When a substitutional Pt impurity at the Zn site in wurtzite zinc(II) oxide (overall spin moment 2 μB when the defect charge is +2, 1 μB when it is +1) is calculated with hybrid DFT (HSE06) (remark: the spin is unsure; the carrier changes its orbital on the way; such barriers missed their lab check, and real ones can be far lower), the Marcus capture barrier (electron capture at charge +2) is 0.21 eV, the classical capture barrier from the configuration-coordinate curves (hole capture at charge +1) is 0.00 eV and the Marcus capture barrier (hole capture at charge +1) is 0.01 eV.